Calculated properties

r²SCAN+rVV10 run on BiSbTe3 [#11] finished: volume = 34.0 Å³/atom
DFT-r2SCAN run on NaMn3S6 [P-3m1] finished: volume = 18.7 Å³/atom
DFT-r2SCAN run on BaPdPtSb2 [#129] finished: volume = 24.4 Å³/atom
r²SCAN+rVV10 run on Mg3Si4O10(O2) [#9] finished: volume = 12.0 Å³/atom